DFT results

According to DFT-PBEsol, LaY4Ag (P4/mmm, tetragonal) has a compression modulus of 45 GPa.
According to WC, ordered Cd0.5Hg0.5S (I-42d, tetragonal) has a cell volume per atom of 25.3 Å³ per atom.
At the DFT-HSE06 level, HfZr2Ru3 (P4/mmm) (-3% uniaxial strain along [001]) (remark: without LO-TO splitting) shows a highest Γ-point phonon frequency of 297 cm^-1.
At the MACE-MPA-0 (machine-learned potential) level, ordered Ac2NOBr0.5Cl0.5 (Cm, monoclinic) shows an elastic-constant Debye temperature TD of 214.5 K.
At the HSE06+D3(BJ) level, IrSnSe4 (C2/m, monoclinic) ((100) biaxial strain, ε = -0.8%) shows a DOS within ~0.2 eV of EF of 0.399 states/eV per atom, a strain energy Es of 1.585 meV atom⁻¹ and a mean in-plane stress σ∥ (positive = tensile) of -1.455 GPa.
According to DFT-PBEsol, Bi2AsN (P4/mmm, tetragonal) has a cell volume per atom of 21.7 Å³ per atom.
At the DFT-PBEsol level, AlBP2 (R3m, rhombohedral) (uniaxial [0001] strain of +1%) shows a computed band gap of 0.27 eV.
According to PBEsol+SOC, SmLa2O4Br (P4/mmm, tetragonal) has a DOS within ~0.2 eV of EF of 0.804 states/eV per atom, a maximum site-projected spin moment of 4.938 μB and a maximum absolute site-resolved orbital moment m_orb of 1.823 μB.
At the DFT-PBEsol level, TaMoRu3Ag3 (P-6m2, hexagonal) (remark: without LO-TO splitting) shows a highest Γ-point phonon frequency of 245 cm^-1.
At the DFT-PBEsol level, Li2AuH5 (I4mm) shows a ΔEf of -0.17 eV/atom.
According to rev-vdW-DF2, Au3In4 (R-3m, rhombohedral) (remark: doubtful: it includes the strain energy of another functional's geometry) has a ΔEf of -0.14 eV/atom.
According to DFT-HSE06, MgAg2SnSe4 (I-42m, tetragonal) ((100) biaxial strain, ε = +0.5%) has a lattice parameter c of 12.54 Å, a density of 5.054 g/cm^3, a mean distance to the closest neighbouring atom of 2.588 Å, a minimum first-shell coordination distance d_min of Mg of 2.609 Å, a longest center-to-vertex distance in the Mg coordination polyhedron of 2.609 Å and a strain along the (100) plane normal of -0.723 %.
According to DFT-PBEsol, TiNiAl2 (P4/mmm) has an elastic-constant Debye temperature TD of 564.7 K.
At the DFT-PBEsol level, ZnSiP2 (Pna2_1, orthorhombic) shows a computed lowest direct bandgap of 1.352 eV. When ZnSiP2 (I-42d) is measured, the smallest direct gap is 3.03 eV (80 K, thermoreflection).
At the MS-B86bl level, NiAu3Al8 (Pm-3m) shows a cell volume per atom of 17.4 Å³ per atom.
At the DFT (LDA) level, Ta3Mo3Pt2 (R32, rhombohedral) shows a computed band gap of 0.00 eV.